Calculated properties

hexagonal Os(10-11)/hexagonal MoP(10-11) interface; r2SCAN+rVV10; work of separation per unit area 5.10 J/m²; minimum atom–atom distance between film and substrate 2.36 angstrom; work function difference (film minus the substrate) 0.949 eV